When the F–vacancy complex (F_O–V_O) in A-La2O3 (charge -2, spin 3/2, on the O site with 6 La at a mean 2.73 Å and the O site with 4 La at a mean 2.39 Å, about Cs symmetry, nucleus: La with 5 O at 2.35 to 3.02 Å and 1 F at 2.91 Å, with the most spin, mean of 2 alike) is calculated with HSE06 (remark: hardly checked against measurements for such a metal; the ground state is unsure; the orbital term is left out, and may be large; the isotropic part lacks core polarization), the principal ¹³⁹La hyperfine value (smallest in size) is 41.3 MHz, the principal ¹³⁹La hyperfine value (middle in size) is 46.1 MHz and the principal ¹³⁹La hyperfine value (largest in size) is 52.0 MHz.
We ran HSE06 on La on Hf's site next to La on Hf's site in HfSiO4 in I41/amd (charge 0, spin 1, about C1 symmetry, nucleus: La with 8 O at 2.26 to 2.48 Å, part of the defect, 4.83 Å from the atom with the most spin) (remark: the defect's images may have set the spin's place; the isotropic part lacks core polarization) and found that its principal ¹³⁹La hyperfine value (smallest in size) is -14.8 MHz, its principal ¹³⁹La hyperfine value (middle in size) is -29.0 MHz and its principal ¹³⁹La hyperfine value (largest in size) is 37.2 MHz.